reaction Ru(hfac)2(CO)2* → Ru(hfac)2(CO)* + CO* on Ru(0001) precovered with 23.9 B per nm², 1.59 nm² cell, hfac: hexafluoroacetylacetonate by rev-vdW-DF2 (remark: the barrier may be too high, as the path starts above the reactants' lowest state; the search may have missed a lower arrangement of the layer) => d_TS(Ru-C), breaking bond 2.49 Å, transition-state imaginary-mode wavenumber with immobile slab atoms, sign dropped 43 cm⁻¹, net adsorbate charge at the transition state from Bader analysis -0.66 e, zero-point energy correction to the forward activation energy -0.02 eV